PET-MAD-S 1.6+D3(BJ) (machine-learned potential) gives Al3P2As in P63mc a mean atomic volume of 21.0 A^3/atom.